Within PBE0, Ca2SCl2 (space group P-3m1) is found to have a calculated electronic band gap of 5.6 eV.

Within GW (G0W0 from PBEsol), CN2OS2 (space group P212121) is found to have a calculated electronic band gap of 4.6 eV.

TaWGeSi3 (space group P4mm) (+1.6% equibiaxial strain in (100)) was studied in r²SCAN, where its calculated electronic band gap equals 0.0 eV.

the Ti-Co-Ga compound Ti3Co2Ga (space group P4/mmm) was studied in vdW-DF-cx, where its calculated electronic band gap equals 0.0 eV.

zirconium iridium antimonide (ZrIrSb) (space group F-43m) was studied in WC, where its average volume per atom equals 21 Å3/atom.

ordered NaSe0.75S0.25 (space group P3m1) was studied in GGA-PBEsol, where its bulk modulus B0 equals 25 GPa.

Within HSE, MgSb2O6 (space group P-31m) is found to have a lowest zone-center optical phonon frequency (negative if imaginary) of 127.5 cm-1.

ZrW2AlC2 (space group P63/mmc) was studied in GGA-PBEsol (remark: without LO-TO splitting), where its highest-frequency Γ mode without LO–TO splitting equals 684 cm-1.

Within N12, Cs2TaSCl5 (space group I4mm) is found to have an electron band mass of 2.22 m0.

cesium silver rhodium fluoride (Cs2AgRhF6) (space group Fm-3m) was studied in PET-MAD-S 1.6+D3(BJ) (machine-learned potential) (remark: without LO-TO splitting), where its highest-frequency Γ mode without LO–TO splitting equals 488 cm-1.

Within r²SCAN, Ge5C3 (space group R3m) is found to have an average volume per atom of 15 Å3/atom.

Al4N2AsSb (space group Pmm2) was studied in BEEF-vdW, where its enthalpy of formation equals -0.4 eV atom⁻¹.

Within r2SCAN+D3(BJ), Sb4Se3 (space group R-3m) is found to have a lowest zone-center optical phonon frequency (negative if imaginary) of 25.83 cm-1.

Within r²SCAN, the Au-In compound Au3In (space group Pmmn) (uniaxial strain ∥ [001]: -3%) is found to have a lowest zone-center optical phonon frequency (negative if imaginary) of 45.89 cm-1.

Within GGA-PBEsol, hafnium tantalum nitride (HfTaN) (space group Cmmm) is found to have an enthalpy of formation of -1.1 eV atom⁻¹.

zirconium tantalum aluminum carbide (ZrTaAlC) (space group P63mc) was studied in PET-MAD-S 1.6 (machine-learned potential), where its enthalpy of formation equals -0.7 eV atom⁻¹.

Within GGA-PBEsol, the Hf-Cu-In compound HfCuIn (space group P63mc) is found to have an enthalpy of formation of -0.2 eV atom⁻¹.

MgCdZn3Se5 (space group Imm2) was studied in MACE-MPA-0 (machine-learned potential), where its average volume per atom equals 26 Å3/atom.

the Rh-Ni-Al compound RhNiAl2 (space group Cmmm) was studied in r²SCAN, where its lowest zone-center optical phonon frequency (negative if imaginary) equals 130.9 cm-1.

the Ca-Ni-Au compound CaNiAu (space group Imma) was studied in r2SCAN+rVV10 (remark: doubtful: it includes the strain energy of another functional's geometry), where its enthalpy of formation equals -0.4 eV atom⁻¹.

Within HSEsol, titanium zirconium bismuth antimonide (Ti2Zr2BiSb) (space group Cmcm) (remark: doubtful: the cell and its end members may not have kept one structure) is found to have an energy of mixing ΔE_mix (reference states: TiZrBi and TiZrSb, both in space group I4/mmm) of 3.718 meV/atom.

the Zr-Pt-Ni compound ZrPt2Ni (space group P4/mmm) was studied in LDA, where its enthalpy of formation equals -0.9 eV atom⁻¹.

molybdic anhydride (space group P4/ncc) was studied in r²SCAN, where its enthalpy of formation equals -2.1 eV atom⁻¹. In experiments on MoO3 (orthorhombic MoO3 type, Pnma), the formation enthalpy is -180.3 kcal/mol (298 K).

ordered In0.25Ga0.75SeI (space group P1) was studied in GW (G0W0 from r2SCAN), where its calculated electronic band gap equals 2.8 eV.